Simulation summary

ωB97M-V//PBE0-D3(BJ) gives the gas-phase reaction Ru(EtCp)Me(CO)2 + SiH4 → Ru(EtCp)H(CO)2 + SiH3Me (remark: not checked against measurements; oxidative addition wasn't searched) an enthalpy of activation at 298 K (one step, relative to separated reactants) of 223.2 kJ mol⁻¹, a one-step free-energy barrier at T = 298 K and p = 1 bar, measured from the isolated reactants of 265 kJ mol⁻¹, a one-step free-energy barrier at T = 500 K and p = 1 bar, measured from the isolated reactants of 296 kJ mol⁻¹ and a one-step free-energy barrier at T = 700 K and p = 1 bar, measured from the isolated reactants of 327 kJ mol⁻¹. PBE0-D3(BJ) predicts that the gas-phase reaction InH2(NH2) → InH + NH3 (remark: not checked against measurements) has a single-step barrier height in enthalpy at 298 K of 199.6 kJ mol⁻¹ and a one-step entropy change on activation at 298 K and 1 bar of 3 J/(mol K). ωB97M-V//ωB97X-D3(BJ) gives the gas-phase protolysis InF3 + HCOOH → In(HCOO)F2 + HF (remark: this method missed its lab check on activation energies; the saddle lies below the separated products) a Δ‡H at 298 K (singlet PES, referenced to separated reactants) of -93.2 kJ mol⁻¹. ωB97M-V//PBE0-D3(BJ) gives the gas-phase reaction AlH2(acac) → AlH(CH3C(O)CHC(CH2)O) + H2 (acac: acetylacetonate) (remark: this method missed its lab check on main-group barriers) an activation enthalpy of an individual reaction step at 298 K of 196.6 kJ mol⁻¹.